compound & method & minimum interfacial distance [angstrom] & interfacial dipole [eV] \\
\hline
Pm-3m TiRu(110) on Fd-3m La2Zr2O7(110) & r²SCAN+rVV10 & 1.99 & 1.94 \\